PBEsol gives a freestanding sheet of GeSe2 a vacuum work function of 5.5 eV.
PBEsol predicts that ordered MgSe0.25Te0.75 in P-4m2 (+1.5% biaxial strain in the (100) plane, other dimensions held) has an energy relative to the unstrained structure of 3.653 meV/atom and an average in-plane stress (tensile positive) of 1.236 GPa.
PBE predicts that AlN in P-6m2 has a calculated band-gap energy of 0.2 eV. Experimentally, AlN (wurtzite, P63mc) has a band gap of 6.2 eV (300 K, direct).
r2SCAN gives W2Co2CuAl3 in Pmmm an electronic density of states near the Fermi level (within about 0.2 eV) of 0.737 states/eV per atom.
rev-vdW-DF2 predicts that Al2Ge2O5 in P-3m1 has a lowest zone-centre optic mode frequency (negative when imaginary) of -158.1 cm-1.
PET-OMAD-S (machine-learned potential) predicts that ReRh in P4/mmm (-1% uniaxial strain along [110]) has a cell volume per atom of 14 Å³/atom.
rigid-ion Morse (force field) predicts that cubic O3SrTi in Pm-3m (+1% uniaxial strain along [001]) has an energy relative to the unstrained structure of 0.624 meV/atom and a uniaxial stress σ (positive in tension) of 1.641 GPa.
r2SCAN+rVV10 gives PtTe4V in P2/m (at 8 GPa) a net magnetic moment μ of 0.3 μB per atom.
r2SCAN gives Ag3Ga4 in Amm2 a density ρ of 8.083 g/cm^3, a mean nearest-neighbour distance of 2.738 Å, a length of lattice vector a of 3.103 Å, a unit-cell edge length b of 4.406 Å, a lattice parameter c of 18.10 Å and a mean distance between the Ga site and its first-shell neighbors of 2.945 Å.
SevenNet-l3i5 (machine-learned potential) gives NaCl-type CHf (+0.5% uniaxial strain along [001]) (remark: without LO-TO splitting) a highest phonon wavenumber at q = 0 (without LO–TO splitting) of 316 cm-1.
HSE06@PBE gives KLaHf2O6 in Amm2 (started as Amm2) a calculated band-gap energy of 5.6 eV.
SevenNet-0 (machine-learned potential) gives Hg2Mg3S4Se in R3m (+2% biaxial strain in the (0001) plane, other dimensions held) an energy relative to the unstrained structure of 6.378 meV/atom and an average in-plane stress (tensile positive) of 1.938 GPa.